Hg4MgS3Te2 [I-4m2] by r2SCAN → atomic volume 29.2 Å^3/atom